Crystal, Symmetry, Theory, Formation energy per atom [eV/atom], measured
CsCl-type LiHg, Pm3̄m, PET-OMAD-S (machine-learned potential), -0.4, formation enthalpy = -88 kJ/mol
Hf₄Si₃GeS₄, I4̄2m, DFT (LDA), -1.3, -